Simulation summary

Formula, Symmetry, System, Functional, Remark, Result
Y2Os3In, #166, -, revTPSS, -, crystallographic density Dx 12.70 g/cm^3; density of states at the Fermi energy 1.17 per eV per atom
LiCu2Sn, Fm-3m, -, DFT-r2SCAN, -, crystallographic density Dx 7.21 g/cm^3; formation energy ΔEcp relative to the most competing phases 57 meV/atom; atomisation energy per atom 3.30 eV per atom; density of states at the Fermi energy 0.22 per eV per atom
Sr4Ca5MgTe10, #166, -, DFT-r2SCAN, -, G 24 GPa; E 59 GPa
Y2CS, P63/mmc, -, DFT-HSE06, -, theoretical Eg^dir 0.88 eV; crystallographic density Dx 4.85 g/cm^3; formation energy ΔEcp relative to the most competing phases 13 meV/atom
Cu2MgHfO4, #10, -, DFT-r2SCAN, -, net magnetization 0.0 Bohr magnetons per atom
Ga4O3(AsO4)2, #1, -, DFT-HSE06, -, theoretical Eg^dir 4.02 eV
BaOs2Si2, #62, -, DFT-r2SCAN, -, crystallographic density Dx 9.49 g/cm^3; formation energy ΔEcp relative to the most competing phases 378 meV/atom; atomisation energy per atom 5.69 eV per atom; density of states at the Fermi energy 0.62 per eV per atom
Ni3InGa2, #191, -, DFT-r2SCAN, -, cell volume per atom 15 Å³/atom
SrCaCo2N2, P4/mmm, -, DFT-r2SCAN, -, largest atomic magnetic moment 1.36 μB; magnetization 0.00 T; energy gain of the FM state over the most stable alternative spin configuration -326 meV per magnetic atom
Ca5MnCl12, #12, (0 0 1) surface plane, r2SCAN+U+rVV10, -, specific surface energy 0.1 J m⁻²
L10 MnIr, #123, (1 0 1) surface plane, DFT-r2SCAN, -, specific surface energy 2.4 J m⁻²
W7N, #38, (1 0 0) surface plane, DFT-r2SCAN, -, vacuum work function 5.7 eV
ordered Cd0.5Zn0.5Se0.5S0.5, #160, -, strained cells' stresses (r2SCAN), -, input longitudinal modulus for the AMSET calculation 89 GPa
WReB4, #25, -, DFT-r2SCAN, -, formation energy per atom -0.4 eV per atom
In2Te3Se2, Cc, -, DFT-r2SCAN, -, crystallographic density Dx 5.32 g/cm^3; formation energy ΔEcp relative to the most competing phases 61 meV/atom; atomisation energy per atom 2.76 eV per atom
Ta9Fe21Al10, #123, -, DFT-r2SCAN, the magnetic order is undecided, largest atomic magnetic moment 2.69 μB; magnetization 0.20 T; unsigned degree of spin polarisation at EF 41 %; energy gain of the FM state over the most stable alternative spin configuration 0.0 meV per magnetic atom
Cu2MgIn2S5, #8, -, "AMSET without the carriers' screening of phonons (r2SCAN's bands fitted to HSE06's, with spin-orbit coupling)", -, "μe (AMSET, 600 K) 121 cm²/(V s); maximum n-type power factor at 600 K (AMSET) 5.4 μW/(cm K²); AMSET thermopower at n = 10¹⁹ cm⁻³ and T = 600 K -189 μV K⁻¹; maximum n-type thermoelectric figure of merit at 600 K for an assumed κL 0.26; second-best-axis μn at 600 K computed with AMSET 126 cm²/(V s); Fröhlich scattering rate for electrons in the pristine material at 600 K 63.8 per ps"
Li6Cr3Be2Si6F6, #139, -, DFT-r2SCAN, -, formation energy per atom -1.6 eV per atom
AgTa3O8, #2, -, DFT-PBEsol, -, cell volume per atom 14 Å³/atom
Ta7Ru5, P-3m1, -, DFT-r2SCAN, -, crystallographic density Dx 15.31 g/cm^3; formation energy ΔEcp relative to the most competing phases 54 meV/atom; atomisation energy per atom 7.60 eV per atom; density of states at the Fermi energy 0.76 per eV per atom
MnInAsO6, #149, -, r2SCAN+U, -, bulk elastic modulus 194 GPa
Chevrel-phase LaMo6Se8, -, -, DFT-r2SCAN, the magnetic order is undecided, largest atomic magnetic moment 0.06 μB; magnetization 0.03 T; unsigned degree of spin polarisation at EF 14 %; energy gain of the FM state over the most stable alternative spin configuration 1 meV per magnetic atom
Ir7Si, #123, -, DFT-r2SCAN, -, crystallographic density Dx 20.39 g/cm^3; atomisation energy per atom 6.87 eV per atom; density of states at the Fermi energy 0.882 per eV per atom
Ca2Rh3In, #166, -, isotropic Eliashberg theory in PBEsol, -, superconducting transition temperature from isotropic Eliashberg theory 0.7 K